Calculated properties

Crystal	Theory	Remark	E(substitutional Sc) − E(most stable Sc state there) [eV]	Energy of the Sc–vacancy complex on Ru sites above the most stable Sc configuration there [eV]
Sc diffusion along the (11-22)[1-100] symmetric tilt grain boundary in hcp Ru	DFT-PBEsol	the same calculation in r2SCAN missed its lab check	0.00	1.63